DFT results

In experiments on ZnCu2GeS4 (I-42m), the band gap is 2.25 eV (stannite, 300 K, direct). HSE06 hybrid DFT gives stannite-type ZnCu₂GeS₄ a computed lowest direct bandgap of 1.703 eV.

In experiments on Sc2S3 (Fddd), the band gap is 2.78 eV. TASK predicts that the scandium sulfide Sc$_2$S$_3$ (No. 148) has a computed lowest direct bandgap of 2.689 eV.

HSE06+D3 predicts that SiH$_3$I (No. 31) (on the lattice of SiH3Br) has a computed lowest direct bandgap of 4.703 eV.

DFT-LDA gives Mg2ZnN2 (I4/mmm) a computed lowest direct bandgap of 0.471 eV.